Simulation summary

Task: estimate the r2SCAN-L result for ordered AgAl0.25Ga0.75Te2 in P1 (remark: doubtful: it includes the strain energy of another functional's geometry).
Answer: energy of mixing ΔE_mix (reference states: AgGaTe2 and AgAlTe2, both in space group P21/c) 0.545 meV/atom